Computed values

Calculations on PtTiS3Se [P3m1] (-0.8% biaxial strain in the (0001) plane) with MS0 yield a calculated band gap of 0.2 eV. Calculations on Hg5S4Te [I-4m2] (on the lattice of Cd5S4Te) with HISS yield a calculated band gap of 0.3 eV.